DFT results

- bare Si(100), with buckled dimers (p(2×2)) versus methylated amorphous SiO2 (a model of SiOCH), with 2.8 Si-CH3 and 1.4 OH per nm², initial uptake of methylsilane with no inhibitor, under 10 Pa of precursor: transition-state theory on rev-vdW-DF2//r²SCAN+rVV10 (no better than guessing on published processes) (remark: this method missed its lab check on sticking probabilities; first steps on ideal surfaces, not a film's selectivity; one patch of a glass that a learned potential made; the slab may have a lower form; this approach missed its lab check on selectivity; uptake on bare Si may be too low) log10 of the ratio of the uptake rate on bare Si to that on SiOCH at 400 °C 10.3, log10 of the ratio of the uptake rate on bare Si to that on SiOCH at 500 °C 8.6